Calculated properties

an antiparallel bilayer of WSi2N4 on MoSi2N4 in AbBcBbA BaAcAaB stacking, sites lettered from the bottom, anions in capitals, strained to a common lattice
functional: HSE06 on r2SCAN+rVV10 geometries
remark: not checked against measurements
calculated band gap: 2.06 eV

tetragonal (P42/nmc) Hf0.5Zr0.5O2 co-doped with 6.25 at.% In and 6.25 at.% Ta (cation basis), fully relaxed, single Hf14Zr14In2Ta2O64 SQS
functional: r2SCAN+rVV10
remark: not checked against measurements
calculated band gap (counting any defect levels): 4.31 eV

wz-AlN:Zn,Hf with 12.5% Zn and 12.5% Hf as percentages of all cation sites, fully relaxed, single Al36Zn6Hf6N48 SQS
functional: HSE
remark: this method missed its lab check
calculated band gap (counting any defect levels): 3.15 eV

zinc blende AlN doped with 16.7% Cr on the cation sites, fully relaxed, single Al40Cr8N48 SQS
functional: r2SCAN+rVV10
remark: the same calculation in HSE06 missed its lab check
calculated band gap (counting any defect levels): 0.16 eV

4H phase of AgTaO3, SG P-62c, σij = 0
functional: HSE06 on r2SCAN+rVV10 geometries
remark: not checked against measurements; the 4H hexagonal cell's phonons weren't tested
calculated band gap: 2.35 eV

wz-AlN:Ca,Zr with 8.33% Ca and 8.33% Zr as percentages of all cation sites, fully relaxed, single Al40Ca4Zr4N48 SQS
functional: r2SCAN+rVV10
remark: the same calculation in HSE06 missed its lab check
calculated band gap (counting any defect levels): 2.63 eV

polar orthorhombic (Pca21) ZrO2 with Al on 6.25% of the cation sites and Ta on 6.25% of the cation sites, (001) film at 0% biaxial strain, one quasi-random Zr28Al2Ta2O64 cell
functional: HSE06 on r2SCAN+rVV10 geometries
remark: not checked against measurements
calculated band gap (counting any defect levels): 5.28 eV

wurtzite GaN with Sc on 16.7% of the cation sites, (0001) film at -3% biaxial strain, one quasi-random Ga40Sc8N48 cell
functional: HSE06 on r2SCAN+rVV10 geometries
remark: this method missed its lab check
calculated band gap (counting any defect levels): 3.73 eV